| Formula | Symmetry | Functional | Result |
|---|---|---|---|
| HAsTeO₅ | P2₁/c, #14 | r²SCAN+SOC | valence spin splitting 0.00 meV; valence spin splitting coefficient α 0.00 eV Å; conduction spin splitting 0.00 meV; conduction spin splitting coefficient α 0.00 eV Å |
| Ac2NiNpO8 | P-1 | r²SCAN+U | nearest neighbours (Ni–O) 1.78 Å; nearest neighbours (Np–O) 1.89 Å; nearest neighbours (Ac–O) 2.47 Å |